First-principles data

crystal, symmetry, case, functional, remark, surface energy [J/m²]
MgPt8, I4/mmm, "(110) surface, 17.6 Å film", HISS, doubtful: it includes the strain energy of another functional's geometry, 2.0